Simulation summary

Q: What does LAK on r²SCAN geometries give for an O atom (bonded to 2 In and 1 Ga; 2.77 Å from the defect) at an O vacancy holding one H (charge +1; as H on metal; the missing O was bonded to 4 In; nearest metals In at 2.1 Å, In at 2.3 Å, In at 2.5 Å, In at 2.6 Å and Ga at 3.3 Å) in amorphous In-Ga-Zn-O (In:Ga:Zn = 4:1:1) (remark: such values missed their lab check; a learned potential made the glass)?
A: The quadrupole coupling C_Q of ¹⁷O is 5.14 MHz.